First-principles data

Formula  Case  Method  Remark  Intrinsic-atomic-orbital (IAO) charge of Ga (ground state) [e]
coherently strained Al0.25Ga0.75N on GaN(0001)  Ga atom (bonded to 4 N at 1.88 to 2.34 Å; 2.0 Å from the defect's centre; 0.9 Å into the GaN from the interface at the N face (000-1) of GaN) at interstitial H (charge +1; 2.8 Å into the GaN from the interface at the N face (000-1) of GaN) in a stack  HSE06 hybrid DFT  one small model of the interface; the alloy is an ordered stand-in  0.85